{"formula": "B2 HfOs", "xc": "HSE06 + SOC", "thermopower S (undoped, T = 300 K) [μV K⁻¹]": 6, "thermopower S (undoped, T = 600 K) [μV K⁻¹]": 12, "thermopower S (undoped, T = 900 K) [μV K⁻¹]": 18}